Simulation summary

SrZn4 [Cmcm]; DFT (r2SCAN); average volume per atom: 20 Å³ per atom
KAg2UCl8 [P-1]; r2SCAN+U; average volume per atom: 31 Å³ per atom